DFT results

OFR2 predicts that the CaIrGaAl(001) surface (C2/m) (t_film = 21.3 Å) has a WF of 3.9 eV.

HSE06 predicts that LaB3O6 (C2/c) has a theoretical maximum bandgap in the neighbourhood of the Fermi energy of 7.339 eV and a theoretical energy gap between occupied and unoccupied states of 7.339 eV.